{"compound": "gaseous AlCl3(py)⁺", "system": "doublet, cation of: trichloro(pyridine)aluminium", "method": "ωB97X-D3(BJ)", "highest Hirshfeld spin population on one Cl atom": 0.49, "Hirshfeld spin population on the pyridine ligand": 0.00}